With PBE, we obtain for Fe2Ge2Y in I4/mmm, #139 an E_f of -0.5 eV per atom.
Calculations on UNpReB6 in Pbam with r2SCAN yield a maximum atomic magnetic moment μ_max of 2.35 Bohr magnetons and a magnetic energy difference ΔE = E_other − EFM (lowest-energy other order) of -85 meV per magnetic atom.
With r2SCAN, by a search for non-collinear orders, we obtain for Fe5O9Tl3 in C2, #5 a total magnetic moment allowing for noncollinear order of 0.00 μB per formula unit.
Calculations on Y3AsTe2Cl2 in Immm with r2SCAN+rVV10 yield a volume per atom of 31 Å^3/atom.
With HSE06, we obtain for NaO6Pr2Ru in P21/c, #14 (remark: 4f levels left out) a computed Eg^dir of 2.86 eV.
With r2SCAN, we obtain for the D022 Pd3V (112) surface a vacuum work function of 4.7 eV.
With r2SCAN+D4, we obtain for GaSbO3 in R-3 an E_f of -1.8 eV per atom.
With r2SCAN+rVV10, we obtain for Ge3I8Y8 in R-3m, #166 a volume per atom of 33 Å^3/atom.
Calculations on B11Be3C2 in Cm, #8 with r2SCAN yield a total DOS at the Fermi energy of 0.149 per eV per atom.
With r2SCAN, we obtain for AuCu4Gd in F-43m, #216 a maximum atomic magnetic moment μ_max of 7.06 Bohr magnetons, a μ0M of 0.95 T, an absolute DOS spin polarization at EF of 29 % and a magnetic energy difference ΔE = E_other − EFM (lowest-energy other order) of 0.0 meV per magnetic atom.
With r2SCAN, we obtain for Cd4In2Li7P7 in Cm, #8 a magnetization M of 0.0 μB per atom.
Calculations on Cl3KTi in Pnma, #62 with r2SCAN+rVV10 yield a theoretical density of 2.59 g/cm³, a decomposition energy ΔEd (compound minus competing phases) of -1 meV/atom and an E_coh of 4.01 eV per atom.
With HSE06, we obtain for CoO(OH) in R3m a computed bandgap energy of 4.1 eV.
With r2SCAN, we obtain for MgS3SeY2 in Cmcm, #63 a theoretical density of 3.10 g/cm³, a decomposition energy ΔEd (compound minus competing phases) of 97 meV/atom and an E_coh of 5.10 eV per atom.
Calculations on InTaI6 in R-3 with r2SCAN yield a volume per atom of 42 Å^3/atom.
Calculations on Br6CaCs2Sr in C2/m, #12 with optB86b-vdW yield a theoretical density of 3.97 g/cm³ and a decomposition energy ΔEd (compound minus competing phases) of 6 meV/atom.